[r2SCAN+rVV10] Pb₂AgBrCl₄ in No. 12: calculated smallest same-k valence-to-conduction gap with SOC = 2.51 eV
[r²SCAN] Cs2Pb2Ti2O7 in P-3m1: calculated smallest same-k valence-to-conduction gap with SOC = 3.67 eV
[r²SCAN] Rb3Mg2PaO6 in C2/m: calculated smallest same-k valence-to-conduction gap with SOC = 3.50 eV
[r²SCAN] ZrCaTeO₆ in No. 149: calculated smallest same-k valence-to-conduction gap with SOC = 3.64 eV
[r2SCAN+rVV10] VTlK₂Te₄ in No. 121: calculated smallest same-k valence-to-conduction gap with SOC = 0.77 eV
[r2SCAN+rVV10] CsGeSb in No. 156: calculated smallest same-k valence-to-conduction gap with SOC = 0.13 eV
[r²SCAN] TaBa₃N₃Cl₂ in No. 185: calculated smallest same-k valence-to-conduction gap with SOC = 2.32 eV
[r2SCAN+rVV10] ordered RaSe₀.₂₅S₀.₇₅ in No. 65: calculated smallest same-k valence-to-conduction gap with SOC = 2.43 eV
[r2SCAN+rVV10] PbInCl3 in R-3: calculated smallest same-k valence-to-conduction gap with SOC = 2.32 eV
[r²SCAN] GaPbNaF₆ in No. 149: calculated smallest same-k valence-to-conduction gap with SOC = 4.85 eV
[r2SCAN+rVV10] Cs2Sn3Se7 in C2/c: calculated smallest same-k valence-to-conduction gap with SOC = 1.80 eV
[r2SCAN+rVV10] TlAsCl₄ in No. 14: calculated smallest same-k valence-to-conduction gap with SOC = 3.39 eV